First-principles data

Formula; Space group; System; Functional; Result
trigonal ordered Hg₀.₅Zn₀.₅Te; P3m1, trigonal; on the lattice of CdZnTe2; DFT (PBEsol); "mean nearest-neighbour distance 2.696 Å; Hg-site bond length averaged over the 4 nearest neighbours 2.784 Å"
Zn2Ga2O5; P63/mmc; on the lattice of Zn2In2O5; DFT (PBE); "mean nearest-neighbour distance 2.086 Å; average Ga-site bond length (first coordination sphere) 2.141 Å"
trigonal Ni₄Cu₃Sn₇; P3m1, trigonal; on the lattice of Ni4Cu3In7; DFT (PBEsol); "mean nearest-neighbour distance 2.660 Å; average Sn-site bond length (first coordination sphere) 3.191 Å"
Sn2Ge2SSe3; Pm; +2.4% biaxial strain in the (001) plane, other dimensions held; rev-vdW-DF2; "mean nearest-neighbour distance 2.645 Å; min. S–1NN distance 2.421 Å; maximum distance from S to its first-shell neighbors 2.556 Å"
orthorhombic KLaTi₂O₆; Pmm2, orthorhombic; +3.6% shear strain between [001] and [010]; DFT (PBEsol); "mean nearest-neighbour distance 2.082 Å; min. O–1NN distance 1.903 Å; maximum distance from O to its first-shell neighbors 1.999 Å"
ferroelectric NaNO₂; -; -3.6% biaxial strain in the (100) plane, other dimensions held; DFT (PBEsol); "mean nearest-neighbour distance 1.549 Å; min. O–1NN distance 1.265 Å; maximum distance from O to its first-shell neighbors 1.265 Å"
ordered SnSe₀.₅Te₀.₅; -; nanosheet; rev-vdW-DF2; "mean nearest-neighbour distance 2.864 Å; vertical distance between the top and bottom atoms 9.205 Å; unit-cell parameter a 4.373 Å; lattice parameter b 4.503 Å; average Sn-site bond length (first coordination sphere) 2.889 Å"
hexagonal ScB₇N₈; P6̄m2, hexagonal; on the lattice of AlB7N8; PBE+D3(BJ); "mean nearest-neighbour distance 1.507 Å; Sc-site bond length averaged over the 3 nearest neighbours 1.507 Å"
hexagonal WS₂; P6₃/mmc, hexagonal; +1.5% shear strain between [11-20] and [0001]; PBE+D3(BJ); "mean nearest-neighbour distance 2.406 Å; min. S–1NN distance 2.406 Å; maximum distance from S to its first-shell neighbors 2.408 Å"
ReSSe; -; nanosheet, on the lattice of WSSe; DFT (PBEsol); "mean nearest-neighbour distance 2.431 Å; vertical distance between the top and bottom atoms 3.253 Å; Re-site bond length averaged over the 6 nearest neighbours 2.468 Å"
tetragonal Sr₂ZrRuO₆; I4/m, tetragonal; on the lattice of Sr2HfZrO6; DFT (PBEsol); "mean nearest-neighbour distance 2.154 Å; Ru-site bond length averaged over the 6 nearest neighbours 2.008 Å"
tetragonal HfSi₅N₈; I4̄, tetragonal; on the lattice of GeSi5N8; DFT (PBE); "mean nearest-neighbour distance 1.736 Å; Hf-site bond length averaged over the 4 nearest neighbours 1.966 Å"